Within PBE+D3(BJ), GaAl2N3 [P63mc, hexagonal] (remark: doubtful: it includes the strain energy of another functional's geometry) is found to have an energy difference ΔE with respect to the P3m1 arrangement having 33% dissimilar-atom pairs of -0.064 meV/atom.
Within r2SCAN+D4, Cd3Se2Te [P63mc, hexagonal] (remark: doubtful: it includes the strain energy of another functional's geometry) is found to have an energy difference ΔE with respect to the P3m1 arrangement having 33% dissimilar-atom pairs of 0.020 meV/atom.